Formula & Method & Remark & Bond dissociation enthalpy at 298 K [kJ/mol] & Gibbs energy of reaction at 298 K and 1 bar [kJ/mol] & Gibbs energy of reaction at 500 K and 1 bar [kJ/mol] & Gibbs energy of reaction at 700 K and 1 bar [kJ/mol] \\
\hline
the gas-phase reaction LaCl3(PMe3) → LaCl3 + PMe3 & ωB97M-V//PBE0-D3(BJ) & not checked against measurements & 114.1 & 66 & 30 & -6 \\